Simulation summary

| crystal | symmetry | system | theory | remark | result |
|---|---|---|---|---|---|
| Al1 Cl6 Co1 | C2 | sheet, 1 layer | rVV10 | - | electron affinity χ 5.68 eV |
| Ba2Ag4Ga3Al | C222 | In substituting for Ag (site 1 of 3), 1 in 12 | hybrid DFT (HSE06) | doubtful: the cells may differ in a second way, such as a distortion that only some of them made, so their differences needn't come from the stated change | ΔE_sub -0.76 eV |
| Sm2S3 | Pnma | - | DFT-PBEsol | - | net magnetization 2.00 μB per atom |
| La1 P1 S1 Zn1(112̄0) surface | R3̄m | 4.3 Å film | MACE-MPA-0 (machine-learned potential) | - | surface formation energy 0.54 J/m2 |